r²SCAN run on triclinic Sr₄HfZr₃O₁₂ (space group P1̄, triclinic) finished: electron mass (at 17° from [111]) = 0.76 m_e, electron mass (at 14° from [11−1]) = 0.79 m_e, electron mass (at 10° from [1−10]) = 0.97 m_e
r²SCAN+U run on Cs3CrF6 (space group C2/m) finished: electron mass (at 15° from the normal to the ab plane) = 5.4 m_e, electron mass (across that direction) = 5.9 m_e